DFT results

diamond cubic Si, molybdenum substitutional, -1 charge state with 1 unpaired e⁻; HSE06 (remark: from a small supercell, whose images affect the defect strongly; the force constants are rough); harmonic molybdenum–silicon stretch constant for the 4 closest silicon atoms 10.2 eV/Å²